Computed values

Ge2Y2Te5 (P-3m1), -1% uniaxial strain along [1-100]; LDA; mean electron mass: 0.68 m_e